Calculated properties

- clean rutile SnO2(110) slab, ordered monolayer of the phosphonic acid C12H27O3P (R-PO(OH)2 → RPO3H* + H*, R = dodecyl, H* on a surface anion), 2-molecule cell, 4.66 molecules/nm²: optB88-vdW on rev-vdW-DF2 geometries (remark: not checked against measurements; sensitive to the slab's thickness; not every molecule is bonded to the surface) reaction energy per molecule (from the uncoated surface and the gas, negative if favourable) -4.00 eV
- clean rutile GeO2(110) slab, ordered monolayer of the carboxylic acid C5H10O2 (R-COOH → RCOO* + H*, R = butyl, H* on a surface anion), 1-molecule cell, 2.8 molecules/nm²: BEEF-vdW on rev-vdW-DF2 geometries (remark: not checked against measurements; sensitive to the slab's thickness) reaction energy per molecule (from the uncoated surface and the gas, negative if favourable) -1.85 eV
- unmodified RuAl (110) surface, ordered monolayer of the phosphonic acid C8H19O3P (R-PO(OH)2 → RPO3* + H2, R = octyl), 1-molecule cell, 3.99 molecules/nm²: r²SCAN+rVV10 on rev-vdW-DF2 geometries (remark: not checked against measurements; r2SCAN+rVV10's magnetism here may be an artefact) reaction energy per molecule (from the uncoated surface and the gas, negative if favourable) -2.43 eV, work function of the uncoated surface 4.81 eV
- β-Mo2N, clean (001) surface, ordered monolayer of the carboxylic acid C19H38O2 (R-COOH → RCOO* + ½ H2, R = octadecyl), 2-molecule cell, 3.69 molecules/nm²: optB88-vdW on rev-vdW-DF2 geometries (remark: not checked against measurements; r2SCAN+rVV10's magnetism here may be an artefact; the uncoated surface has a lower, rebuilt form) reaction energy per molecule (from the uncoated surface and the gas, negative if favourable) -4.47 eV
- clean rutile TiO2(110) slab, ordered monolayer of the carboxylic acid C9H18O2 (R-COOH → RCOO* + H*, R = octyl, H* on a surface anion), 1-molecule cell, 2.61 molecules/nm²: r²SCAN+rVV10 on rev-vdW-DF2 geometries (remark: not checked against measurements; sensitive to the slab's thickness) reaction energy per molecule (from the uncoated surface and the gas, negative if favourable) -2.44 eV
- clean θ-TaN(0001) (Ta-terminated), ordered monolayer of the amine C12H27N (R-NH2 → RNH2*, R = dodecyl), 2-molecule cell, 5.38 molecules/nm²: BEEF-vdW on rev-vdW-DF2 geometries (remark: not checked against measurements; the uncoated surface has a lower, rebuilt form) reaction energy per molecule (from the uncoated surface and the gas, negative if favourable) -1.28 eV
- unmodified AlN (10-10) surface, ordered monolayer of the carboxylic acid C13H23F3O2 (R-COOH → RCOO* + H*, R = 12,12,12-trifluorododecyl, H* on a surface anion), 2-molecule cell, 4.32 molecules/nm²: optB88-vdW on rev-vdW-DF2 geometries (remark: not checked against measurements) reaction energy per molecule (from the uncoated surface and the gas, negative if favourable) -5.46 eV
- Si(111), with one H on each top Si atom, ordered monolayer of the alkene C13H24 (Si-H* + R-CH=CH2 → Si-CH2CH2R*, R = undec-10-enyl), 3.91 molecules per nm², 2 per cell: BEEF-vdW on rev-vdW-DF2 geometries (remark: not checked against measurements) reaction energy per molecule (from the uncoated surface and the gas, negative if favourable) -1.86 eV